When Al in place of one Ta atom 4.6 Å below the Ta(110) surface is calculated with rev-vdW-DF2, the h_Al above the clean-surface top atomic plane is -4.58 Å, the deviation of the aluminum atom from the regular lattice position is 0.01 Å, the r(Al–nearest Ta) is 2.88 Å, the partial charge on Al from Bader analysis is 0.05 e and the Δr_max (host atoms) is 0.04 Å.